| compound | space group | functional | result |
|---|---|---|---|
| La₃YMg | C2/m | r2SCAN meta-GGA | elastic constant (C46) -0.9 GPa |
| Ag₃B₅O₉ | P2₁2₁2₁ | r2SCAN meta-GGA | elastic constant (C44) 39.0 GPa; elastic constant (C55) 37.1 GPa; elastic constant (C66) 55.9 GPa |
| Pb₂GeS₄ | P2₁/c | r²SCAN+rVV10 | elastic constant (C44) 24.7 GPa; elastic constant (C55) 14.4 GPa; elastic constant (C66) 9.6 GPa; elastic constant (C15) -7.5 GPa; elastic constant (C25) 2.4 GPa; elastic constant (C35) -2.5 GPa |
| CaVO₃ | P1̄ | r²SCAN+U | elastic constant (C11) 237 GPa; elastic constant (C12) 127 GPa; elastic constant (C13) 85.5 GPa; elastic constant (C22) 224 GPa; elastic constant (C23) 77.2 GPa; elastic constant (C33) 206 GPa |
| Sc₂BiSe | R3m | r2SCAN meta-GGA | elastic constant (C11) 116 GPa; elastic constant (C12) 39.7 GPa; elastic constant (C13) 48.5 GPa; elastic constant (C33) 142 GPa; elastic constant (C44) 48.9 GPa; elastic constant (C14) -4.6 GPa |
| CuMn2CrO6 | P1 | r²SCAN+U | elastic constant (C44) 64.7 GPa; elastic constant (C55) 95.0 GPa; elastic constant (C66) 95.3 GPa; elastic constant (C14) 0.8 GPa; elastic constant (C15) -1.1 GPa; elastic constant (C16) 21.3 GPa |
| CaNb2O4 | Pbcm | r2SCAN meta-GGA | elastic constant (C11) 383 GPa; elastic constant (C12) 59.1 GPa; elastic constant (C13) 119 GPa; elastic constant (C22) 299 GPa; elastic constant (C23) 53.6 GPa; elastic constant (C33) 380 GPa |
| Ca2GeN2 | Cmce | r2SCAN meta-GGA | elastic constant (C44) 57.7 GPa; elastic constant (C55) 52.9 GPa; elastic constant (C66) 63.6 GPa |
| ordered Y₃SbTe₁.₅S₀.₅ | C2/m | r²SCAN+rVV10 | elastic constant (C11) 145 GPa; elastic constant (C12) 23.8 GPa; elastic constant (C13) 29.6 GPa; elastic constant (C22) 120 GPa; elastic constant (C23) 63.3 GPa; elastic constant (C33) 114 GPa |
| Sc₄Co₂In₅ | P2/m | r2SCAN meta-GGA | elastic constant (C11) 136 GPa; elastic constant (C12) 49.9 GPa; elastic constant (C13) 48.8 GPa; elastic constant (C22) 118 GPa; elastic constant (C23) 45.7 GPa; elastic constant (C33) 147 GPa |
| Ca2Zr3O8 | C2/m | r2SCAN meta-GGA | elastic constant (C11) 172 GPa; elastic constant (C12) 61.3 GPa; elastic constant (C13) 81.3 GPa; elastic constant (C22) 258 GPa; elastic constant (C23) 107 GPa; elastic constant (C33) 207 GPa |
| ordered Ti₂Ga₀.₅Al₀.₅ | C2/m | r2SCAN meta-GGA | elastic constant (C11) 181 GPa; elastic constant (C12) 110 GPa; elastic constant (C13) 65.7 GPa; elastic constant (C22) 172 GPa; elastic constant (C23) 98.1 GPa; elastic constant (C33) 211 GPa |
| Sr₃Zn₃Al₂ | Cmcm | r2SCAN meta-GGA | elastic constant (C11) 76.8 GPa; elastic constant (C12) 29.3 GPa; elastic constant (C13) 19.2 GPa; elastic constant (C22) 56.7 GPa; elastic constant (C23) 15.5 GPa; elastic constant (C33) 69.0 GPa |
| La2MgRu2 | C2/c | r2SCAN meta-GGA | elastic constant (C46) 3.0 GPa |
| ordered HfTe₁.₅S₀.₅ | C2/m | r²SCAN+rVV10 | elastic constant (C11) 25.8 GPa; elastic constant (C12) 11.1 GPa; elastic constant (C13) 26.9 GPa; elastic constant (C22) 80.7 GPa; elastic constant (C23) 13.1 GPa; elastic constant (C33) 48.4 GPa |
| BiCuMo₂O₈ | P1 | r2SCAN meta-GGA | elastic constant (C24) 6.8 GPa; elastic constant (C25) 14.3 GPa; elastic constant (C26) -31.8 GPa; elastic constant (C34) 10.2 GPa; elastic constant (C35) -17.6 GPa; elastic constant (C36) -18.8 GPa |